DFT results

Calculations on InGaBr6 (C2) with optB86b-vdW yield a me* of 0.37 m_e.
Calculations on H2HfTe (R3m, No. 160) with r2SCAN+SOC yield a me* of 0.26 m_e.
With GGA-PBEsol, we obtain for Li2Zn2AsP (Cm) a me* of 0.18 m_e.
With OFR2, we obtain for BrClH2O2Sr2 (P3m1, No. 156) a me* of 0.39 m_e.
Calculations on Ba3BrCl5 (Amm2, No. 38) with r²SCAN yield a me* of 0.63 m_e.
Calculations on HfPtO4 (I41md) with MS-B86bl yield a me* of 1.01 m_e.
With HSE, we obtain for Cd4HgSTe4 (R3m, No. 160) a me* of 0.08 m_e.
With HLE17, we obtain for Ge4SSeTe2 (R3m) a me* of 0.26 m_e.
Calculations on Ag2HfSe3 (Imm2) with DFT-LDA (remark: doubtful) yield a me* of 0.26 m_e.
With GGA-PBEsol, we obtain for InN6Sc5 (Pmmm, No. 47) (remark: doubtful) a me* of 0.24 m_e.
Calculations on Ca2ZnNAs (P21/m) with GGA-PBEsol yield a me* of 0.68 m_e.
Calculations on Ag2AlBSe2Te2 (C2, No. 5) with GGA-PBEsol yield a me* of 0.13 m_e.
Calculations on Cs3Cu2P2Rb (Pm, No. 6) with r²SCAN yield a me* of 0.41 m_e.
Calculations on Na2Se5 (C2/m) with r²SCAN yield a me* of 0.26 m_e.
Calculations on MgP2 (Pna21, No. 33) with HLE17 yield a me* of 0.61 m_e.
Calculations on S3SeTeZn5 (R3m, No. 160) with r²SCAN yield a me* of 0.16 m_e.
With r²SCAN, we obtain for Ba3P2Se8 (R-3m, No. 166) a me* of 0.26 m_e.
With OFR2, we obtain for Ba2ClGaO3 (P4/nmm, No. 129) a me* of 0.36 m_e.
With DFT-LDA, we obtain for LaMg2O6Ta (R-3, No. 148) (remark: doubtful) a me* of 1.01 m_e.
Calculations on Ga6P4AsSb (P3m1) with HSE yield a me* of 0.19 m_e.
With HSEsol, we obtain for Cd2Pb3S3Se2 (Imm2) a me* of 0.67 m_e.
Calculations on I6Rb3Y (R-3, No. 148) with r²SCAN (remark: doubtful) yield a me* of 2.66 m_e.
Calculations on Cl3Mg3P (Pm, No. 6) with r²SCAN yield a me* of 0.36 m_e.
Calculations on AsBeNa (P4/nmm, No. 129) with HLE17 (remark: doubtful) yield a me* of 0.39 m_e.